DFT results

La₃MoO₆ (space group R3̄) | a test of r²SCAN+U's magnetic order (no splitting calculated) (remark: not an altermagnet) | HSE06-calculated average altermagnetic (AM) splitting of opposite-spin bands 0.000 eV